compound, system, method, remark, "ΔS_sub(298 K, 1 bar) [J/(mol K)]"
sublimation 1/2 Zr2(thd)2(OiPr)6(s) → ZrC20H40O5(g), "molecular crystal, space group P-1, 1 formula unit per primitive cell, an ordered model of a disordered crystal", rev-vdW-DF2, "this method missed its lab check on differences between like compounds; probably too high, as the crystal has no thermal expansion or disorder; a very soft mode may overstate the entropy and pressure", 346
solid Al(iPr-guan)3, "molecular crystal, space group P-1, Z = 2 in the primitive cell, hypothetical structure based on the In analogue", rev-vdW-DF2, "this method missed its lab check on differences between like compounds; probably too high, as the crystal has no thermal expansion or disorder", 234
solid B3N3H6 (SMILES B1NBNBN1), "molecular crystal, space group P43212, 4 formula units per primitive cell", rev-vdW-DF2, "this method missed its lab check on differences between like compounds; probably too high, as the crystal has no thermal expansion or disorder", 158
sublimation Zr2(C6H18N4Si)2(NMe2)4(s) → Zr2(C6H18N4Si)2(NMe2)4(g) (C6H18N4Si has SMILES CN(C)[Si]([N-2])(N(C)C)N(C)C), "molecular solid crystallizing in C2/c, primitive cell containing 2 formula units", rev-vdW-DF2, "this method missed its lab check on differences between like compounds; probably too high, as the crystal has no thermal expansion or disorder", 286
sublimation 1/2 Al2(C6H12NO)2(Me)4(s) → AlC8H18NO(g) (C6H12NO has SMILES CC([O-])=NC(C)(C)C), "molecular crystal, space group C2", rev-vdW-DF2, "this method missed its lab check on differences between like compounds; probably too high, as the crystal has no thermal expansion or disorder", 221
solid Ni(C6H9O2)2 (C6H9O2 has SMILES CC(=O)C(C)=C(C)[O-]), "molecular crystal, space group P-1, 1 formula unit per primitive cell", rev-vdW-DF2, "this method missed its lab check on differences between like compounds; probably too high, as the crystal has no thermal expansion or disorder; a free molecule has an imaginary mode", 237
sublimation 1/2 Al2(NHtBu)2Cl4(s) → AlC4Cl2H10N(g), "molecular crystal, space group P21/c, Z = 2 in the primitive cell, hypothetical structure based on the Ga analogue", rev-vdW-DF2, "this method missed its lab check on differences between like compounds; probably too high, as the crystal has no thermal expansion or disorder; a very soft mode may overstate the entropy and pressure", 222
solid Rh(C5Me5)(cod), "molecular crystal, space group P21/c, Z = 4 in the primitive cell, hypothetical structure based on the Co analogue", rev-vdW-DF2, "this method missed its lab check on differences between like compounds; probably too high, as the crystal has no thermal expansion or disorder; a very soft mode may overstate the entropy and pressure", 219